Pmc21 InGaN2(110) [wurtzite (10-10)] on P42/m La2Pd2O5(100)
functional: r2SCAN+rVV10 with HSE06 band edges
valence band offset (film relative to the substrate): 0.61 eV
conduction band offset (film relative to the substrate): -0.66 eV

crystalline Re on amorphous HfSiO4 with 2 O/nm² between them
functional: r2SCAN meta-GGA
remark: a learned potential made the glass; this method failed its lab check
effective workfunction Φ_eff: 4.739 eV

Cmcm YGe(010) on P6/mmm NbAu2(11-20)
functional: r2SCAN+rVV10
W_sep: 2.98 J/m2
shortest interatomic distance across the interface: 2.51 Å
contact potential difference (CPD): -0.79 eV

Pd(111) coating on Sr-terminated orthorhombic perovskite-type SrSnO₃(010)
functional: r2SCAN+rVV10
remark: this method failed a lab check: a work of adhesion's change between two substrates
W_sep: 1.07 J/m2
effective work of adhesion min(W_sep, 2γ_metal): 1.07 J/m2
wetting angle: 116 deg

Nb(110) on SrF2(111) (fluorite structure)
functional: r2SCAN+rVV10
remark: this method failed a lab check: a work of adhesion's change between two substrates
W_sep: 0.61 J/m2
effective work of adhesion min(W_sep, 2γ_metal): 0.61 J/m2
wetting angle: 139 deg

HgIn(01-12)/Sr₂Sn(100) stack
functional: r2SCAN+rVV10 with HSE06 band edges
remark: this method failed a lab check: a barrier's change between two metals on one substrate
φ_Bn: 0.22 eV
φ_Bp: 0.31 eV

Pt₂Si₃(0001)/HgF₂(111) stack
functional: r2SCAN+rVV10 with HSE06 band edges
remark: this method failed a lab check: a barrier's change between two metals on one substrate
φ_Bn: -0.38 eV
φ_Bp: 2.86 eV

ErS/SiGe(001) Schottky contact
functional: r2SCAN with HSE06 band edges
remark: this method failed its lab check; 4f levels left out
φ_Bn: 0.90 eV
φ_Bp: 0.13 eV

WS₂(0001) covered by V₂MoO₈(010)
functional: r2SCAN+rVV10
W_sep: 0.31 J/m2
shortest interatomic distance across the interface: 2.92 Å
interface dipole (ID): 1.72 eV

PtP₂(100)/LaSF(001) stack
functional: r2SCAN+rVV10 with HSE06 band edges
valence band offset (film relative to the substrate): 1.87 eV
conduction band offset (film relative to the substrate): 1.28 eV

Si→P substitution at the NiSi(212)/Si(001) junction interface, 1.69×10¹⁴ per cm²
functional: r2SCAN meta-GGA
remark: a nearly equal site gives another shift; an idealized interface; this method failed its lab check
change in n-type Schottky barrier height (doped − undoped): -0.14 eV

Se in place of Si at the interface of NiSi(101) on Si(111), 1.95×10¹⁴ per cm²
functional: r2SCAN meta-GGA
remark: an idealized interface; this method failed its lab check
Schottky barrier height for electrons: 0.26 eV
p-type Schottky barrier height: 0.52 eV

InAs₀.₃₇₅P₀.₆₂₅/In₀.₈₇₅Al₀.₁₂₅P interface, pseudomorphic on InP(001)
functional: HSE06+SOC
conduction band offset (second layer relative to the first layer): 0.342 eV
valence band offset (first layer relative to the second layer): 0.275 eV
calculated energy gap of the first layer: 0.956 eV
calculated energy gap of the second layer: 1.573 eV

B_Al, B_Ga or B_In at the In₀.₅Al₀.₅P/In₀.₅Ga₀.₅P(001) interface, 1.55×10¹⁴ per cm²
functional: r2SCAN meta-GGA
substitutional impurity energy on the indium site in the bulk region of In₀.₅Ga₀.₅P, referenced to the principal interface site: 0.06 eV
substitutional impurity energy on the gallium site in the bulk region of In₀.₅Ga₀.₅P, referenced to the principal interface site: 0.01 eV
energy change on moving the impurity from the main interface site to the gallium site in the eighth atomic layer of In₀.₅Ga₀.₅P: 0.01 eV
E(In site, 4th atomic layer of In₀.₅Ga₀.₅P) − E(main interface site): 0.07 eV
E(Ga site, 4th atomic layer of In₀.₅Ga₀.₅P) − E(main interface site): 0.00 eV
energy difference ΔE (Ga site in the 2nd In₀.₅Ga₀.₅P atomic plane minus main interfacial site): 0.02 eV

Cs₂Se₃(010)/BaWO₄(001) stack
functional: r2SCAN+rVV10 with HSE06 band edges
valence band offset (film relative to the substrate): 3.90 eV
conduction band offset (film relative to the substrate): -0.68 eV

GaN channel with an amorphous Zr₀.₆Al₀.₄O₁.₁N₀.₄₇ dielectric
functional: dielectric-dependent PBE0
remark: a learned potential made the glass
calculated insulator bandgap E_g: 4.071 eV